ωB97X-D3(BJ) predicts that gaseous RhH(PF3)3⁺ (doublet, cation of: hydridotris(trifluorophosphine)rhodium) has a maximum bond angle θ(P-Rh-P) of 160 °.